{"formula": "monoclinic Rb2NaAgTi2O6", "sg": "C2", "xc": "PBEsol", "calculated direct gap E_g,dir [eV]": 2.352}